Calculated properties

F7 Mn2 Mo1 (C222<sub>1</sub>) was studied in hybrid DFT (HSE06), where its largest atomic magnetic moment equals 4.27 μB, its saturation magnetic polarisation J<sub>s</sub> equals 0.00 T and its energy of the lowest non-ferromagnetic order relative to the ferromagnetic state equals -24 meV per magnetic atom.

C1 Mn3 Si1 (Cmcm) was studied in DFT (r2SCAN), where its largest atomic magnetic moment equals 2.42 μB, its saturation magnetic polarisation J<sub>s</sub> equals 1.58 T, its Fermi-level spin polarization magnitude equals 37 % and its energy of the lowest non-ferromagnetic order relative to the ferromagnetic state equals 57 meV per magnetic atom.